Simulation summary

| crystal | symmetry | case | theory | remark | result |
|---|---|---|---|---|---|
| monoclinic Al4As3Sb | Cm | point defect In_Al (site 3 of 6), 1 of 24 replaced | r2SCAN+D3(BJ) | - | ΔE_sub 0.27 eV |
| orthorhombic CuAlSSe | I212121 | point defect Sn_Al, 1 of 8 replaced | DFT-LDA | doubtful: it includes the strain energy of another functional's geometry | ΔE_sub 2.59 eV |
| triclinic Ba2AgCu | P-1 | neutral point defect V_Ba (7-fold site), 32-atom host supercell, chemical potentials taken from the elemental phases | WC | doubtful: it includes the strain energy of another functional's geometry | formation energy E_f 2.72 eV |
| NiAl2 | - | thin (100)-oriented layer, thickness ≈ 8 Å, indexed as {100} in the underlying tetragonal cell, Ga substituted for the outermost Al | DFT (PBEsol) | - | average distance from each atom to its closest neighbor 2.472 Å; separation of the outermost nuclei along the surface normal 6.345 Å; shortest interatomic distance between a substituted site and the remainder of the film 2.645 Å |
| orthorhombic Cd3Zn2Se2Te3(010) | Imm2 | 8.7 Å slab | DFT (PBEsol) | - | electron affinity 3.98 eV |
| YWC2 | Pnma | Si substituting for C (next to 2 W), 1 in 16 | HSE06 hybrid DFT | - | ΔE_sub 2.20 eV |
| triclinic Sc5SeS5(010) | P-1 | 10.9 Å slab | r2SCAN meta-GGA | - | work function φ 3.40 eV |
| tetragonal RbK4CuO2Se | P4/mmm | neutral point defect V_Cu, 36-atom host supercell, chemical potentials taken from the elemental phases | DFT (PBEsol) | - | formation energy E_f 2.54 eV |
| orthorhombic Pt5Ni(010) | Cmmm | 5.8 Å slab | HSE06 hybrid DFT | - | calculated bandgap 0.00 eV |
| LuCuO2 | R-3m | Zr substituting for Lu, 1 in 7 | HSE06 hybrid DFT | - | calculated largest gap near E_F 2.845 eV; calculated highest occupied to lowest unoccupied eigenvalue gap 0.687 eV; total spin magnetic moment of the cell 1 Bohr magnetons; largest atomic spin magnetic moment 0.363 Bohr magnetons |
| BaPdAgZn | R3m | - | MACE-MPA-0 (machine-learned potential) | - | incompressibility 40 GPa |
| tetragonal CsMgTlF4 | I4mm | neutral point defect V_F (2-fold site), simulation box of 35 atoms | DD-RSH-CAM | - | calculated largest gap near E_F 4.556 eV; calculated highest occupied to lowest unoccupied eigenvalue gap 1.755 eV; total spin magnetic moment of the cell 1 Bohr magnetons; largest atomic spin magnetic moment 0.050 Bohr magnetons |
| orthorhombic V2FeGa | Ama2 | neutral point defect Fe_V (site 1 of 2), 32-atom host supercell, chemical potentials taken from the elemental phases | HSE06 hybrid DFT | doubtful: it includes the strain energy of another functional's geometry | formation energy E_f 1.96 eV |
| monoclinic RbAgHgTe2(100) | C2/m | 20.6 Å slab | PET-OMAD-S (machine-learned potential) | - | surface energy σ 0.15 J/m2 |
| Ti2NbSb | - | (110) film, about 10 Å thick (on the ordered crystal's own axes), with As for the outermost Sb | HSE06 hybrid DFT | - | calculated bandgap 0.00 eV |
| orthorhombic MnFeB2(010) | Amm2 | 4.3 Å slab | r2SCAN+rVV10 | - | total magnetic moment per atom 1.25 μB per atom |